First-principles data

Crystal; Symmetry; Theory; Short-range HFX fraction α_SR (tuned) [%]; Spread of the Wannier function used for tuning [Å²]
Na2CdZnF6; #146; an optimally tuned hybrid (PBE-based); 43.1; 0.68